First-principles data

| crystal | space group | case | method | remark | result |
|---|---|---|---|---|---|
| sulvanite-type copper tantalum sulfide | - | hole-type charge carriers | HSE06 with spin–orbit coupling | - | Seebeck coefficient S at T = 600 K and doping concentration 1e+18 cm⁻³ 690 μV K⁻¹; Seebeck coefficient S at T = 600 K and doping concentration 1e+19 cm⁻³ 492 μV K⁻¹; Seebeck coefficient S at T = 600 K and doping concentration 1e+20 cm⁻³ 299 μV K⁻¹; Seebeck coefficient S at T = 600 K and doping concentration 1e+21 cm⁻³ 127 μV K⁻¹ |
| NbCoBa2O6 | I4/mmm | - | r²SCAN+U | - | average self-force constant of Ba 120 N/m; average self-force constant of Co 198 N/m; average self-force constant of Nb 409 N/m; average self-force constant of O 161 N/m |
| CrY3O6 | R-3 | - | r²SCAN+U | - | single-axis rms displacement u_rms (Y, 298 K) 0.063 Å; single-axis rms displacement u_rms (Cr, 298 K) 0.059 Å; single-axis rms displacement u_rms (O, 298 K) 0.075 Å |
| Ru2ZnBa3O9 | P63/mmc | - | DFT (r2SCAN) | - | vibrational Helmholtz free energy at 50 K 55 meV per atom; vibrational Helmholtz free energy at 100 K 52 meV per atom; vibrational Helmholtz free energy at 200 K 40 meV per atom; vibrational Helmholtz free energy at 298 K 19 meV per atom; vibrational Helmholtz free energy at 600 K -84 meV per atom; vibrational Helmholtz free energy at 1000 K -277 meV per atom |
| Sb2OTe2 | C2/m | hole-type charge carriers | r²SCAN with spin–orbit coupling | The undoped crystal's own electrons and holes change the coefficient by 10 μV/K or more up to 10¹⁹ per cm³ at 300 K, up to 10²⁰ at 600 K and up to 10²⁰ at 900 K, and the second set's often at heavier doping and lower temperature too. Those values, of which some even have their sign reversed, hang on the gap, and on giving electrons and holes the same relaxation time. r2SCAN usually makes a gap too narrow. HSE06 gives these bands a gap of 0.35 eV | Seebeck coefficient S at T = 900 K and doping concentration 1e+18 cm⁻³ -90 μV K⁻¹; Seebeck coefficient S at T = 900 K and doping concentration 1e+19 cm⁻³ -81 μV K⁻¹; Seebeck coefficient S at T = 900 K and doping concentration 1e+20 cm⁻³ 26 μV K⁻¹; Seebeck coefficient S at T = 900 K and doping concentration 1e+21 cm⁻³ 104 μV K⁻¹ |
| BiLuO3 | C2/c | mobile electrons | r²SCAN with spin–orbit coupling | - | Seebeck coefficient S at T = 300 K and doping concentration 1e+18 cm⁻³ -460 μV K⁻¹; Seebeck coefficient S at T = 300 K and doping concentration 1e+19 cm⁻³ -266 μV K⁻¹; Seebeck coefficient S at T = 300 K and doping concentration 1e+20 cm⁻³ -103 μV K⁻¹; Seebeck coefficient S at T = 300 K and doping concentration 1e+21 cm⁻³ -44 μV K⁻¹ |
| BaCuRuO5 | P-1 | - | DFT (r2SCAN) | has imaginary modes; without LO-TO splitting | ω_max(Γ) 690 cm^-1 |
| RhYO3 | Pnma | - | DFT (r2SCAN) | - | static dielectric constant ε_0 17 |